r2SCAN predicts that KPtIO6 [P312, No. 149] (T/K = 600) has an a-axis lattice thermal conductivity of 5.5 W/(m K), a b-axis lattice thermal conductivity of 5.5 W/(m K) and a LTC along the c-axis of 0.55 W/(m K).